First-principles data

formula & system & functional & remark & shortest bond from adsorbate Ir to surface Ir [Å] \\
\hline
(1,3-cyclohexadiene)(methylcyclopentadienyl)iridium adsorbed on Ir(111), with a quarter layer of O in fcc hollows (2×2) & coverage 0.98 per nm², intact & vdW-DF2 & partly dissociated, with a bond stretched by over 18%; a bond of the surface opens & 2.69 \\